Computed values

Compound & Functional & Remark & Binding energy per atom of the first monolayer against free atoms (positive if bound) [eV] & Energy per atom to bury the first monolayer under the substrate's top layer [eV] \\
\hline
pseudomorphic V overlayer on Al(111) & r²SCAN+rVV10 in VASP & this method missed its lab check on wetting & 4.12 & -1.02 \\